DFT results

According to DFT-PBEsol, HfAuCu4 (F-43m) (at 4 GPa) has a N(E) within ~0.2 eV of EF of 0.525 states/eV per atom.

At the r2SCAN+rVV10 level, CaIn2Cl4 (C2/m) shows an electron effective mass m* of 0.63 mₑ.

At the DFT-HSE06 level, Sr4ZnCdBi4 (Cm, No. 8) shows a density of 6.472 g/cm³, a nearest-neighbor distance averaged over all atoms of 3.094 Å, an a of 18.06 Å, a lattice parameter b of 4.835 Å, a c of 8.020 Å and a β angle of the conventional unit cell of 90.98 deg.

According to DFT-PBEsol, SrPdP (I4_1md, No. 109) (uniaxial strain ε = -1% along [100]) (remark: without LO-TO splitting) has a highest phonon wavenumber at q = 0 (without LO–TO splitting) of 314 cm⁻¹.